DFT results

| Crystal | Space group | experiment | Functional | Remark | Magnetic moment [μB per atom] |
|---|---|---|---|---|---|
| Ag13Ga5 | Pm | - | r2SCAN | - | 0.00 |
| MoBe$_{4}$ | I4/mmm, #139 | - | r2SCAN | - | 0.00 |
| BiAlSe3 | Ama2 | - | r2SCAN+rVV10 | - | 0.00 |
| Y$_{3}$Cu$_{4}$Si$_{4}$ | Immm, #71 | - | PBEsol | - | 0.00 |
| TlTb$_{5}$Te$_{4}$ | I4/m, #87 | - | r2SCAN+rVV10 | 4f moments left out | 0.00 |
| MgBe$_{4}$Te$_{5}$ | P3m1, #156 | - | r2SCAN+rVV10 | - | 0.00 |
| Th$_{2}$AsON | P3m1, #156 | - | r2SCAN | - | 0.00 |
| Li2IrIn | F-43m | - | PBEsol | - | 0.00 |
| Ag5Au2Al | Pbam | - | r2SCAN | - | 0.00 |
| K2C2O4 | Pbam | - | r2SCAN | - | 0.00 |
| Ca$_{2}$Zn$_{15}$Al$_{2}$ | R-3m, #166 | - | r2SCAN | - | 0.00 |
| Ni$_{2}$PdSi$_{4}$ | R-3m, #166 | - | r2SCAN | - | 0.00 |
| HfZrRh2 | Cmcm | - | r2SCAN | - | 0.00 |
| Zr$_{2}$V$_{3}$Si$_{4}$ | P2$_{1}$/c, #14 | - | r2SCAN | - | 0.00 |
| In$_{3}$Te$_{4}$ | R-3m, #166 | - | r2SCAN+rVV10 | - | 0.00 |
| Ba$_{15}$CdZr$_{4}$Ti$_{12}$O$_{48}$ | Cm, #8 | - | HSE06 | - | 0.00 |
| TiTaRe$_{2}$ | Fm-3m, #225 | - | r2SCAN+rVV10 | - | 0.00 |
| CuInTeS | I212121 | - | r2SCAN+rVV10 | - | 0.00 |
| TaReSi | P-62m, #189 | - | r2SCAN | - | 0.00 |
| Zr5O2N | C2/c | - | LDA | - | 0.00 |
| Ba3SrHfO6 | R-3c | - | HSE06 | - | 0.00 |
| CuMgP$_{2}$O$_{7}$ | P-1, #2 | - | r2SCAN+U+rVV10 | - | 0.00 |
| In$_{2}$TiO$_{5}$ (indium titanate) | Pnma, #62 | - | HSE06 | - | 0.00 |
| Si$_{2}$Te | Cmcm, #63 | - | vdW-DF-cx | - | 0.00 |
| HoRh2 | Fd-3m | saturation moment per atom 2.58 μB (cubic Laves) | r2SCAN | 4f moments left out | 0.00 |
| B2 ScRu | Pm-3m, #221 | - | r2SCAN | - | 0.00 |
| Lu$_{2}$O$_{2}$S (lutetium oxysulphide) | P-3m1, #164 | - | r2SCAN+rVV10 | - | 0.00 |
| Ag$_{2}$MgGeO$_{4}$ | I-4, #82 | - | r2SCAN+rVV10 | - | 0.00 |
| K$_{2}$BeSe$_{2}$ | Ibam, #72 | - | r2SCAN | - | 0.00 |
| Pd$_{12}$PbBi$_{3}$ | Pmm2, #25 | - | r2SCAN | - | 0.00 |
| Sc$_{2}$MgHg | Fm-3m, #225 | - | r2SCAN | the magnetic order is undecided | 0.00 |
| GeMoO$_{2}$ | P-1, #2 | - | r2SCAN | - | 0.00 |